Computed values

Crystal & Symmetry & System & Method & Remark & Result & experimental value \\
\hline
trigonal barium disilicide & - & - & revPBE & - & calculated bandgap 0.0 eV & BaSi2 (phase not stated): band gap = 1.3 eV (approximate value) \\
MoWN2 & P-3m1 & -3.6% uniaxial strain along [0001] & r2SCAN & - & calculated bandgap 0.0 eV & - \\
HfSTe & - & sheet, on the lattice of ReSTe & PBE & doubtful & work function 3.9 eV & - \\
CoPd & P3m1 & biaxial ε$_{∥}$ = -1%, (11$\bar{2}$0) plane & PBE & - & lattice constant a 2.665 Å; length of lattice vector c 17.00 Å; ρ 10.39 g/cm^3; mean nearest-neighbour distance 2.548 Å; minimum distance from Co to its nearest neighbors 2.427 Å; longest center-to-vertex distance in the Co coordination polyhedron 2.707 Å & - \\